* Mg3Rh2Cu (space group P4/mmm, #123): PET-OMAD-S (machine-learned potential) arithmetic mean of the Voigt and Reuss shear moduli 53.44 GPa, VRH Young's modulus 136.4 GPa, second-order elastic constant C11 145.7 GPa, second-order elastic constant C12 84.94 GPa, second-order elastic constant C13 74.23 GPa, second-order elastic constant C33 155.7 GPa